TiH(NH<sub>2</sub>)F(ads) → TiHF(ads) + NH<sub>2</sub>(ads) on mixed-terminated (N/Ti) TiN(100) by r²SCAN+rVV10//rev-vdW-DF2 (remark: this method puts whole depositions too far uphill) → energy of reaction with all species adsorbed separately 1.42 eV
the reaction cyclo[CH2CH2CH2CHCH]* → cyclo[CH2CH2CHCHCH]* + H* on Al/Sc-terminated Al3Sc(111) by rev-vdW-DF2 (remark: not checked against measurements) → energy of reaction with all species adsorbed separately 0.16 eV
reaction Ru(C6H6)(chd)* + O* → Ru(C6H6)* + cyclo[CH(O)CH2CH2CHCHCH]* on Ru(0001), chd: 1,3-cyclohexadiene by RPBE//rev-vdW-DF2 (remark: this method puts whole depositions too far uphill) → energy of reaction with all species adsorbed separately -1.04 eV
Si<sub>0.5</sub>Ge<sub>0.5</sub>(100)(2×1) at 1 ML H coverage (one H on each dimer atom), reaction GeH4 → GeH3* + H* (opening one of the surface's Si-Ge bonds), 1.22 nm² periodic slab model by r²SCAN+rVV10 (remark: not checked against measurements; one random arrangement of the alloy) → reaction energy from the separated reactants to the adsorbed products -0.38 eV